Calculated properties

Q: What does r2SCAN meta-GGA give for orthorhombic perovskite CdSnO₃?
A: The lattice thermal conductivity κ_a at 300 K from r2SCAN BTE calculations is 3.95 W/m-K, the lattice contribution to the thermal conductivity along b at 300 K (Boltzmann transport, r2SCAN meta-GGA) is 4.40 W/m-K, the lattice thermal conductivity along [001] at 300 K obtained by solving the BTE with r2SCAN force constants is 3.83 W/m-K, the Λ_50 at 300 K (phonon BTE, r2SCAN) is 32.4 nm, the κ_L (avg., isotopically pure, 300 K, r2SCAN-BTE) is 4.10 W/m-K and the Γ_4ph/Γ_total of heat-carrying phonons at 300 K (r2SCAN, BTE) is 24.7 %.